DFT results

Calculations on Hf diffusion along the coincidence interface of Cu(111) with bcc Ta(110) (matched at 14:10 surface cells, rotated by 10.2°, Ta strained by 3.1% and -2.7%) with RPBE (remark: the same calculation in r2SCAN missed its lab check; an idealized interface) yield an energy penalty for substitutional occupancy by Hf relative to its most stable state there of 0.00 eV and an energy of substitutional Hf paired with an Cu-site vacancy, relative to the lowest-energy Hf state there of 0.13 eV.